Computed values

Within ωB97M-V/C-PCM//B3LYP-D4, the breaking of the Ge-Si bond in a cluster model of SiGe, GeH$_2$(SiH$_3$)-SiH$_3$, on reaction with HF$_2$⁻ in the aqueous phase (with 4 extra water molecules treated explicitly, 1 mol L⁻¹ etchant, direct pathway involving no adduct) (remark: this method missed its lab check; the change with temperature is unreliable; ωB97M-V's barriers for Ge and SiGe are far above those from measured etch rates) is found to have a log10 of the Eyring rate per bond in s⁻¹ (80 °C, 1 mol/L of etchant) of -11.7. AlFI$_2$* → AlFI* + I* on the Al-terminated D0₂₃ ZrAl$_3$(110) surface was studied in harmonic transition-state theory on RPBE//rev-vdW-DF2, where its log10 of the forward rate constant in s⁻¹ (200 °C) equals 11.5, its log10 of the forward rate constant in s⁻¹ (300 °C) equals 11.6, its log10 of the forward rate constant in s⁻¹ (400 °C) equals 11.8, its log10 of the backward rate constant in s⁻¹ (300 °C, per site at unit coverages) equals 10.7 and its log10 of the reaction probability per collision from the gas (300 °C) equals 0.0. Within r2SCAN meta-GGA, an O atom (bonded to 3 Zn at 1.86 to 1.91 Å) in amorphous Ga-Zn oxide (Ga:Zn = 1:2) (defect-free, quenched sample 5) (remark: such values missed their lab check; a learned potential made the glass) is found to have a quadrupole coupling C_Q of ¹⁷O of 4.62 MHz and a field-gradient asymmetry η of 0.32. A H–W defect pair (H$_{\mathrm{i}}$–W$_{\mathrm{Hf}}$) in monoclinic HfO$_2$ (charge 0, C1 symmetry, local vibrational mode: the 3rd highest of 3, a bend or wag of H across its bond to W) was studied in r2SCAN meta-GGA, where its share of the mode's kinetic energy (on the defect's H) equals 0.94. Within r2SCAN+rVV10 on r2SCAN geometries, interstitial Cr in a-SiCN:H with 39 at.% H (electron chemical potential at midgap) (remark: not checked against measurements; the glass is a bond-switching model; no lower charge was tried) is found to have a most stable charge state of 0.00 e. Within ωB97X-D3(BJ), the gas-phase ligand exchange Ru(C2H5)Cp(CO)2 + GeH4 → RuHCp(CO)2 + GeH3CH2CH3 is found to have an activation entropy at 298 K and 1 bar (from separated reactants, singlet path) of -147.3 J/(mol K) and a zero-point contribution to the activation enthalpy (from separated reactants, singlet path) of 2.5 kJ/mol. the transition state for conversion of Ti(CH$_3$)Cl$_3$ and HI into Ti(CH$_3$)Cl$_2$I and HCl by homogeneous vapor-phase protonolysis (singlet pathway) was studied in ωB97X-D3(BJ), where its Ti-Cl distance (breaking bond) equals 2.42 Å, its Ti-Cl Mayer bond order (breaking bond) equals 0.72, its H-I distance (breaking bond) equals 1.76 Å, its H-I Mayer bond order (breaking bond) equals 0.63, its Ti-I distance (forming bond) equals 2.84 Å and its Ti-I Mayer bond order (forming bond) equals 0.61. thermal ALD of Cu on Cu(111) from [Cu(Me-amd)]2, then B2H6 (doses: 10 Pa for 2 s then 100 Pa for 10 s, with 5 s purges, Me-amd: N,N'-dimethylacetamidinate) was studied in a mean-field microkinetic model on r2SCAN+rVV10//rev-vdW-DF2 (worse than guessing on published processes) (remark: this model missed its lab check; the precursor already loosens a ligand as it lands; the model has no sink for the precursor's carbon, so any that stays limits growth; self-limited growth, with solid B favoured; not yet steady), where its net Cu growth per cycle (100 °C) equals 13 atoms/nm². Within HSE06 hybrid DFT, a near-interface V_Si for SiO$_2$ on polar-face 4H-SiC (model 4) (6.4 Å from the SiO$_2$/4H-SiC(000$\bar{1}$) interface (C face, interface 2), on the SiC side, site bonded to 4 C) (remark: one site in one model; this method missed its lab check) is found to have an isotropic C-13 hyperfine coupling of the atom with the most spin (charge state -3) of 131.6 MHz. TiAl [P4/mmm] (L10 structure, under a constant hydrostatic tension of 2 GPa, in tension along [001], other stresses relaxed, stress and strain counted from the hydrostatic state) was studied in r2SCAN meta-GGA, where its transverse strain (along [100], at 1% tensile strain) equals -0.3 % and its transverse strain (along [100], at 2.5% tensile strain) equals -0.7 %. Within r2SCAN meta-GGA, an Ir-for-Si substitution (Ir$_{\mathrm{Si}}$) in MoSi$_2$ [I4/mmm] is found to have a Bader charge of Ir of -1.24 e, a magnetic moment of Ir of 0 μB, a relaxation volume of 5.7 Å³, a shortest Ir-Si distance of 2.48 Å and a shortest Ir-Mo distance of 2.58 Å. Within HSE06 ΔSCF on r2SCAN geometries, an O atom (neighbours Ga at 1.86 Å (which has 4 O), Ga at 1.94 Å (4 O), Zn at 2.10 Å (4 O), Zn at 2.25 Å (5 O); 2.4 Å from the defect) at an O vacancy holding one H (charge +1; as H on metal; the missing O was bonded to 1 Ga and 2 Zn; nearest metals Zn at 2.0 Å, Ga at 2.1 Å, Zn at 2.3 Å, Ga at 2.9 Å and Ga at 3.2 Å) in amorphous Ga-Zn oxide (Ga:Zn = 1:1) (remark: not checked against measurements; a learned potential made the glass; without the cell's charged background, about 0.2 eV higher per unit of positive charge) is found to have a core-level O 1s binding-energy shift (relative to its element's mean in the defect-free film) of 0.23 eV.